Simulation summary

Q: What does r2SCAN with HSE06 band edges give for the point defect Zn_Pb in antiferroelectric PbZrO3 (on the 4g site with 4 O neighbours at a mean 2.50 Å) (remark: may be too deep)?
A: The zero-phonon line (ZPL) for hole capture at q = -2 is 3.06 eV, the lattice reorganization energy λ (h⁺ capture, initial q = -2) is 1.63 eV, the mean phonon energy ħω for hole capture at q = -2 is 28 meV, the lower-bound Huang-Rhys factor for capture of a hole by the defect with charge -2 is 57.5, the classical barrier height Eb for nonradiative h⁺ capture at q = -2 is 0.31 eV and the free-to-bound emission linewidth at 300 K (hole capture in charge state -2) is 0.72 eV.

Task: estimate the r2SCAN with HSE06 band edges result for the point defect Ir_Al in ordered Ga0.75Al0.25P in P-43m, No. 215 (an ordered alloy) (remark: a lower state may be missing).
Answer: 0–0 transition energy for electron capture starting from charge state +1 1.16 eV, relaxation energy for electron capture in charge state +1 0.24 eV, mean phonon energy ħω for electron capture at q = +1 27 meV, S (Huang–Rhys, lower bound) for e⁻ capture at q = +1 8.7, classical NMP barrier (e⁻ capture, initial charge state +1) 0.90 eV and emission linewidth at 300 K for electron capture by the +1 charge state 0.27 eV

Task: estimate the r2SCAN with HSE06 band edges result for the point defect Au_Al in YAl3N4 in Cm, No. 8 (an ordered alloy, on the 2a site with 4 N neighbours at a mean 1.96 Å).
Answer: 0–0 transition energy for electron capture starting from charge state -1 2.02 eV, relaxation energy for electron capture in charge state -1 0.72 eV, mean phonon energy ħω for electron capture at q = -1 50 meV, classical NMP barrier (e⁻ capture, initial charge state -1) 0.59 eV and emission linewidth at 300 K for electron capture by the -1 charge state 0.52 eV

Task: estimate the DD-RSH-CAM result for the point defect Ge_S in zinc-blende ZnS.
Answer: 0–0 transition energy for electron capture starting from charge state +1 2.31 eV, relaxation energy for electron capture in charge state +1 0.67 eV, mean phonon energy ħω for electron capture at q = +1 24 meV, S (Huang–Rhys, lower bound) for e⁻ capture at q = +1 27.4, classical NMP barrier (e⁻ capture, initial charge state +1) 1.01 eV and emission peak energy for radiative electron capture in charge state +1 1.64 eV

Q: What does r2SCAN with HSE06 band edges + a polaron self-interaction correction give for the point defect Ag_Zn in ordered ZnSe0.25S0.75 in P-43m, No. 215 (an ordered alloy) (remark: this method missed its lab check on levels)?
A: The 0–0 transition energy for electron capture starting from charge state 0 is 2.11 eV, the relaxation energy for electron capture in charge state 0 is 0.23 eV, the mean phonon energy ħω for electron capture at q = 0 is 29 meV, the S (Huang–Rhys, lower bound) for e⁻ capture at q = 0 is 7.9, the classical NMP barrier (e⁻ capture, initial charge state 0) is 3.89 eV and the emission linewidth at 300 K for electron capture by the 0 charge state is 0.27 eV.

Q: What does r2SCAN with HSE06 band edges give for the point defect Re_Al in ordered In0.125Al0.875N in Cm, No. 8 (an ordered alloy, on the 4b site with 4 N neighbours at a mean 1.90 Å)?
A: The zero-phonon line (ZPL) for hole capture at q = +1 is 2.33 eV, the lattice reorganization energy λ (h⁺ capture, initial q = +1) is 0.68 eV, the mean phonon energy ħω for hole capture at q = +1 is 74 meV, the lower-bound Huang-Rhys factor for capture of a hole by the defect with charge +1 is 9.2, the classical barrier height Eb for nonradiative h⁺ capture at q = +1 is 0.99 eV and the free-to-bound emission linewidth at 300 K (hole capture in charge state +1) is 0.56 eV.

Q: What does HSE06 give for the point defect Hf_In in ordered In0.25Al0.75As in P-43m, No. 215 (an ordered alloy) (remark: this method missed its lab check on levels)?
A: The zero-phonon line (ZPL) for hole capture at q = 0 is 1.68 eV, the lattice reorganization energy λ (h⁺ capture, initial q = 0) is 0.12 eV, the emission maximum assuming radiative hole capture by a center of charge 0 is 1.56 eV and the free-to-bound emission linewidth at 300 K (hole capture in charge state 0) is 0.18 eV.

Task: estimate the HSE06 result for the point defect Ag_Hf in ordered Hf0.5Zr0.5O2 in Cmmm, No. 65.
Answer: 0–0 transition energy for electron capture starting from charge state -2 2.80 eV, relaxation energy for electron capture in charge state -2 1.09 eV, mean phonon energy ħω for electron capture at q = -2 70 meV, S (Huang–Rhys, lower bound) for e⁻ capture at q = -2 15.4, classical NMP barrier (e⁻ capture, initial charge state -2) 0.68 eV and emission peak energy for radiative electron capture in charge state -2 1.72 eV

Task: estimate the HSE06 result for the point defect Cr_Dy in bixbyite Dy2O3 (on the 8a site with 6 O neighbours at a mean 2.28 Å) (remark: this method missed its lab check on levels).
Answer: 0–0 transition energy for electron capture starting from charge state +1 4.02 eV, relaxation energy for electron capture in charge state +1 1.16 eV, mean phonon energy ħω for electron capture at q = +1 71 meV, S (Huang–Rhys, lower bound) for e⁻ capture at q = +1 16.4, classical NMP barrier (e⁻ capture, initial charge state +1) 1.75 eV and emission peak energy for radiative electron capture in charge state +1 2.86 eV

Q: What does HSE06 give for the point defect Ti_Al in rhombohedral perovskite LaAlO3 (remark: this method missed its lab check on levels)?
A: The zero-phonon line (ZPL) for hole capture at q = 0 is 4.06 eV, the lattice reorganization energy λ (h⁺ capture, initial q = 0) is 1.00 eV, the mean phonon energy ħω for hole capture at q = 0 is 85 meV, the lower-bound Huang-Rhys factor for capture of a hole by the defect with charge 0 is 11.8, the classical barrier height Eb for nonradiative h⁺ capture at q = 0 is 2.32 eV and the emission maximum assuming radiative hole capture by a center of charge 0 is 3.05 eV.

Q: What does DD-RSH-CAM give for the point defect Si_Cd in zinc-blende CdTe in F-43m, No. 216 (remark: a charge may not be stable)?
A: The zero-phonon line (ZPL) for hole capture at q = +1 is 1.19 eV, the lattice reorganization energy λ (h⁺ capture, initial q = +1) is 0.46 eV, the mean phonon energy ħω for hole capture at q = +1 is 15 meV, the lower-bound Huang-Rhys factor for capture of a hole by the defect with charge +1 is 30.2, the classical barrier height Eb for nonradiative h⁺ capture at q = +1 is 0.28 eV and the emission maximum assuming radiative hole capture by a center of charge +1 is 0.72 eV.

Q: What does r2SCAN with HSE06 band edges give for the point defect Ge_Zn in ordered Mg0.25Zn0.75Se in P-43m, No. 215 (an ordered alloy)?
A: The zero-phonon line (ZPL) for hole capture at q = 0 is 1.35 eV, the lattice reorganization energy λ (h⁺ capture, initial q = 0) is 0.41 eV, the mean phonon energy ħω for hole capture at q = 0 is 21 meV, the lower-bound Huang-Rhys factor for capture of a hole by the defect with charge 0 is 19.5, the classical barrier height Eb for nonradiative h⁺ capture at q = 0 is 0.54 eV and the free-to-bound emission linewidth at 300 K (hole capture in charge state 0) is 0.35 eV.

Q: What does r2SCAN with HSE06 band edges give for Pd on Si's site in ZrSiO4 in I41/amd?
A: The zero-phonon line (ZPL) for hole capture at q = -2 is 3.65 eV, the lattice reorganization energy λ (h⁺ capture, initial q = -2) is 0.94 eV, the mean phonon energy ħω for hole capture at q = -2 is 68 meV, the lower-bound Huang-Rhys factor for capture of a hole by the defect with charge -2 is 13.8, the classical barrier height Eb for nonradiative h⁺ capture at q = -2 is 1.95 eV and the free-to-bound emission linewidth at 300 K (hole capture in charge state -2) is 0.64 eV.

Q: What does DD-RSH-CAM give for interstitial Zn in Al2SbAs in P-4m2 (an ordered alloy) (remark: a lower state may be missing; this method missed its lab check on levels)?
A: The zero-phonon line (ZPL) for hole capture at q = 0 is 0.97 eV, the lattice reorganization energy λ (h⁺ capture, initial q = 0) is 0.07 eV, the emission maximum assuming radiative hole capture by a center of charge 0 is 0.90 eV and the free-to-bound emission linewidth at 300 K (hole capture in charge state 0) is 0.14 eV.

Q: What does HSE06 give for the point defect P_Ga in ordered Ga0.875Al0.125As in F-43m, No. 216 (an ordered alloy, on the 4a site with 4 As neighbours at a mean 2.46 Å)?
A: The 0–0 transition energy for electron capture starting from charge state +2 is 0.76 eV, the relaxation energy for electron capture in charge state +2 is 0.18 eV, the mean phonon energy ħω for electron capture at q = +2 is 23 meV, the S (Huang–Rhys, lower bound) for e⁻ capture at q = +2 is 8.0, the classical NMP barrier (e⁻ capture, initial charge state +2) is 0.47 eV and the emission peak energy for radiative electron capture in charge state +2 is 0.58 eV.

Q: What does DD-RSH-CAM give for the point defect Ge_P in ordered In0.25Al0.75P in P-43m, No. 215 (an ordered alloy) (remark: this method missed its lab check on levels)?
A: The 0–0 transition energy for electron capture starting from charge state 0 is 1.66 eV, the relaxation energy for electron capture in charge state 0 is 0.33 eV, the mean phonon energy ħω for electron capture at q = 0 is 31 meV, the S (Huang–Rhys, lower bound) for e⁻ capture at q = 0 is 10.6, the classical NMP barrier (e⁻ capture, initial charge state 0) is 1.33 eV and the emission peak energy for radiative electron capture in charge state 0 is 1.33 eV.